formula	space group	system	functional	remark	volume [Å³ per atom]
Pb₃HgSTe₃	R3m	-	r2SCAN0	doubtful: this method may have relaxed the cell to another structure than the given one	31.6
CdPb₃Sn₂S₆	Pm	at p = 3 GPa	GGA-PBEsol	-	23.0
Ca₃Mg₃Ge₂O₂	Fmm2	-	HSE	-	18.1
Lu6TeS12	R-3	-	HSE	-	22.8
ScTeSe	P1	-	BEEF-vdW	-	25.1
Ba₄SiGeS₄Se₄	Pm	+0.75% [010] uniaxial strain	r²SCAN	-	29.5
YSi₂NbO₈	I-4m2	-	PET-OMAD-S (machine-learned potential)	-	11.0
LaIrCuZn	R3m	-	HSE	-	20.1